V_O–2H complex near the interface of a-Al2O3 on a-InGaZnO4, a-Al2O3 side of interface 2, d = 5.1 Å | HISS (remark: one site in one model; shallow levels aren't counted; the passivant doesn't stay bonded at the defect; includes a wider rearrangement of the stack) | q(EF = E_VBM), a-InGaZnO4 4 e | stable charge state at the CBM of amorphous InGaZnO4 2 e
O vacancy with 2 neighboring O replaced by 2 N, near the a-SiO2/a-InGaZnO4 interface, a-InGaZnO4 side of interface 2, d = 1.2 Å | HISS (remark: one site in one model; shallow levels aren't counted) | q(EF = E_VBM), a-InGaZnO4 1 e | stable charge state at the CBM of amorphous InGaZnO4 -2 e